Crystal	Symmetry	Case	Functional	Remark	Result
monoclinic Ba2TiO4	-	indium-for-titanium substitution, 1 in 4	RS-DDH	-	calculated gap between filled and empty levels 3.075 eV; net spin moment of the cell 1 μB; largest spin moment on one atom 0.558 μB
orthorhombic Cu9Al2In	Immm, #71	-	vdW-DF3-opt2	doubtful: it includes the strain energy of another functional's geometry	formation energy -0.09 eV/atom
monoclinic MgCd2S2Se	Cm, #8	-	GLLB-SC	-	calculated band gap 3.05 eV
tetragonal LaYBC2	I4mm, #107	neutral lanthanum-on-yttrium antisite, 25-atom cell	r2SCAN meta-GGA	-	density of states within about 0.4 eV of the Fermi level 0.261 states/eV per atom
D019 Co3Pt	P63/mmc	(0001) surface, 4.1 Å film	TASK	-	work function 4.61 eV
triclinic WAl5	P-1, #2	neutral tungsten-on-aluminum antisite (next to 9 Al and 3 W), 36-atom cell, W-rich	PET-OMAD-S (machine-learned potential)	-	formation energy 0.69 eV
orthorhombic TlKS	Pnma, #62	-	SCAN	-	hole mass (harmonic mean over directions) 1.869 m_e; median energy of the optical transitions 4.478 eV
monoclinic HfTi5V2N4	Pm, #6	neutral vacancy on the titanium sublattice (site 3 of 5), 36-atom cell	r2SCAN meta-GGA	-	mean outward shift of the defect site's first shell of neighbours 0.010 Å; largest shift of a host atom 0.114 Å
trigonal CsMnVCl6	P312, #149	(11-20) surface, 12.6 Å film	WC	-	net magnetic moment 0.78 μB/atom
monoclinic Bi3SbSe3Te3	Cm, #8	neutral interstitial fluorine, 30-atom cell	r2SCAN+D3(BJ)	-	largest shift of a host atom 0.574 Å
CoTiO3	R-3	(0001) surface, 4.6 Å film	rigid-ion Morse (force field)	-	surface energy 0.93 J/m2
triclinic SnPb5O8	P-1, #2	-	HSE06 hybrid DFT	doubtful	hole mass (harmonic mean over directions) 1.427 m_e